We ran DFT (r2SCAN) on a (11-20) film of BaZnGe (about 9 Å thick) and found that its electron affinity (EA) is 2.85 eV.

When a nanosheet of hafnium tin selenide HfSnSe4 (space group P21/m) (2L) is calculated with r²SCAN+D3(BJ), the electron affinity (EA) is 5.21 eV.

We ran r²SCAN+D3(BJ) on the (001) surface of Lu2ZrO5 (space group Cmcm) (5.4 Å film) and found that its electron affinity (EA) is 1.33 eV.

We ran HSE06@PBE on the (10-11) facet of calcium zinc phosphide CaZn2P2 (space group P-3m1) (12.3 Å thick film) and found that its electron affinity (EA) is 3.47 eV.

When the (11-20) surface of La2FePdO6 (space group R-3) (11.3 Å film) is calculated with hybrid DFT (HSE06) (remark: not the ground state; doubtful), the electron affinity (EA) is 4.93 eV.

When the (010) facet of MgCd4SeTe4 (space group Cm) (6.8 Å thick film) is calculated with DFT (r2SCAN), the electron affinity (EA) is 3.59 eV.

We ran DFT (r2SCAN) on the (11-20) facet of Ge5S2Se2Te (space group R3m) (5.9 Å thick film) and found that its electron affinity (EA) is 4.27 eV.

When the (001) facet of SiSn (space group P4322) (H-terminated 8.9 Å slab) is calculated with MS-B86bl, the electron affinity (EA) is 3.46 eV.

We ran HSEsol on the (010) facet of Sn2Ge3S2Se3 (space group Cm) (4.0 Å thick film) and found that its electron affinity (EA) is 3.69 eV.

We ran r²SCAN+rVV10 on the (100) facet of sodium cobalt oxide Na3CoO2 (space group P42/mnm) (13.9 Å thick film) and found that its electron affinity (EA) is 1.61 eV.

When the (100) surface of Ag2TeS (space group Cmc21) (8.9 Å film) is calculated with HSE12s (remark: doubtful: this k-mesh is coarse for a metal), the electron affinity (EA) is 3.85 eV.

When the (110) facet of Sr2ZnPAs (space group Cmc21) (12.2 Å thick film) is calculated with optB88-vdW, the electron affinity (EA) is 2.32 eV.

We ran PBEsol+D3 on a nanosheet of Sn5S2Se8 (space group C2/m) (1-layer-thick film) and found that its electron affinity (EA) is 5.20 eV.

We ran DFT-PBEsol on the (11-20) facet of cesium potassium hydride Cs4KH5 (space group R-3m) (6.5 Å thick film) and found that its electron affinity (EA) is 1.15 eV.

We ran DFT (r2SCAN) on a sheet of Sn5GeS6 (remark: doubtful) and found that its electron affinity (EA) is 3.08 eV.

When the (100) facet of rubidium copper oxide RbCuO2 (space group Cmcm) (7.3 Å thick film) is calculated with HISS, the electron affinity (EA) is 2.44 eV.

When the (100) surface of CuInTe2 (space group Pmn21) (6.6 Å film) is calculated with HISS+SOC, the electron affinity (EA) is 4.15 eV.

When the (010) facet of calcium lead sulfide CaPb4S5 (space group Immm) (8.8 Å thick film) is calculated with LAK, the electron affinity (EA) is 2.98 eV.

When the (001) facet of tin germanide SnGe2 (space group C2/m) (H-terminated 8.2 Å slab) is calculated with DFT-PBEsol, the electron affinity (EA) is 3.87 eV.

We ran TASK on a nanosheet of TaS2H (space group R3m) (1-layer-thick film) and found that its electron affinity (EA) is 3.75 eV.

When the (100) facet of α-ThCl4 (12.9 Å thick film) is calculated with DFT-PBEsol, the electron affinity (EA) is 4.36 eV.

We ran hybrid DFT (HSE06) on the (10-10) facet of barium oxide BaO (space group P63/mmc) (3.9 Å thick film) and found that its electron affinity (EA) is 0.89 eV. In the lab, BaO (Fm-3m) shows an electron affinity of 1.3 eV.

We ran MS0 on the (100) facet of SrHF (space group P4/nmm) (14.3 Å thick film) and found that its electron affinity (EA) is 0.58 eV.

When a nanosheet of copper tin chloride Cu2SnCl6 (space group R-3) (2L) is calculated with HSEsol, the electron affinity (EA) is 4.69 eV.

We ran hybrid DFT (HSE06) on the (010) facet of Ga5P4Sb (space group Cm) (5.9 Å thick film) and found that its electron affinity (EA) is 4.72 eV.

When a nanosheet of Bi2Se2Te (space group R3m) (2L) is calculated with TASK (remark: doubtful), the electron affinity (EA) is 3.91 eV.

When the (110) facet of CaC4O4 (space group I41/amd) (9.7 Å thick film) is calculated with DFT (r2SCAN), the electron affinity (EA) is 3.36 eV.

We ran hybrid DFT (HSE06) on the (010) facet of Cs2CaClI3 (space group Immm) (9.1 Å thick film) and found that its electron affinity (EA) is 1.52 eV.

When a (001) slab of potassium sodium zinc selenide KNaZnSe2 (thickness: approx. 8 Å, indexing: ordered cell, substitution: O for outermost Se) is calculated with rMS-RPBEl, the electron affinity (EA) is 1.50 eV.

We ran DFT (r2SCAN) on the (100) facet of Si4C3Ge (space group Pmn21) (8.0 Å thick film) and found that its electron affinity (EA) is 4.53 eV.

We ran DFT (LDA) on the (11-20) facet of InAl2PSb2 (space group P3m1) (6.4 Å thick film) and found that its electron affinity (EA) is 4.96 eV.

When O incorporated on the F sublattice (site 2 of 6) in a sheet of zinc bismuth fluoride ZnBi2F12 (with 8.33% oxygen) is calculated with hybrid DFT (HSE06), the electron affinity (EA) is 7.64 eV.